DFT results

Within AMSET without the carriers' screening of phonons (r2SCAN's bands fitted to HSE06's, with spin-orbit coupling), In2SeS2 [I41md, no. 109] is found to have a hole mobility at 900 K (AMSET) of 0.0 cm² V⁻¹ s⁻¹, a maximum p-type power factor at 900 K from AMSET of 1.1 μW/(cm K²), a S (AMSET, p = 10¹⁹ cm⁻³, T = 900 K) of 575 μV/K, a dimensionless figure of merit at 900 K, optimized over hole concentration, for an assumed phonon thermal conductivity of 0.09, an AMSET hole mobility along the second-best axis at 900 K of 0.0 cm² V⁻¹ s⁻¹ and a polar optical phonon scattering rate of holes in the pure crystal at 900 K of 846.2 per ps. La3Cu3BiSb3 [R3c, no. 161] (temperature: 900, bands: hse06, carriers: holes, doping: 19) was studied in AMSET without the carriers' screening of phonons (r2SCAN's bands fitted to HSE06's, with spin-orbit coupling), where its hole mobility at 900 K (AMSET) equals 41 cm² V⁻¹ s⁻¹, its AMSET hole mobility along the second-best axis at 900 K equals 38 cm² V⁻¹ s⁻¹, its polar optical phonon (POP) fraction of intrinsic hole scattering at 900 K equals 94 %, its polar optical phonon scattering rate of holes in the pure crystal at 900 K equals 46.1 per ps, its μh (p = 10¹⁹ cm⁻³, 900 K, AMSET) equals 38 cm² V⁻¹ s⁻¹ and its AMSET electrical conductivity at 900 K for a hole concentration of 10¹⁹ cm⁻³ equals 232 S/cm. TlCuHfS3 [Cmcm] (temperature: 900, bands: hse06, carriers: holes, doping: 19) was studied in AMSET without the carriers' screening of phonons (r2SCAN's bands fitted to HSE06's, with spin-orbit coupling), where its hole mobility at 900 K (AMSET) equals 3 cm² V⁻¹ s⁻¹, its AMSET hole mobility along the second-best axis at 900 K equals 3 cm² V⁻¹ s⁻¹, its polar optical phonon (POP) fraction of intrinsic hole scattering at 900 K equals 98 %, its polar optical phonon scattering rate of holes in the pure crystal at 900 K equals 577.8 per ps, its μh (p = 10¹⁹ cm⁻³, 900 K, AMSET) equals 3 cm² V⁻¹ s⁻¹ and its AMSET electrical conductivity at 900 K for a hole concentration of 10¹⁹ cm⁻³ equals 5 S/cm. CdSbAs [I212121, no. 24] (temperature: 900, bands: hse06, carriers: holes, doping: 19) was studied in AMSET without the carriers' screening of phonons (r2SCAN's bands fitted to HSE06's, with spin-orbit coupling), where its hole mobility at 900 K (AMSET) equals 36 cm² V⁻¹ s⁻¹, its AMSET hole mobility along the second-best axis at 900 K equals 45 cm² V⁻¹ s⁻¹, its polar optical phonon (POP) fraction of intrinsic hole scattering at 900 K equals 97 %, its polar optical phonon scattering rate of holes in the pure crystal at 900 K equals 110.4 per ps, its μh (p = 10¹⁹ cm⁻³, 900 K, AMSET) equals 33 cm² V⁻¹ s⁻¹ and its AMSET electrical conductivity at 900 K for a hole concentration of 10¹⁹ cm⁻³ equals 56 S/cm.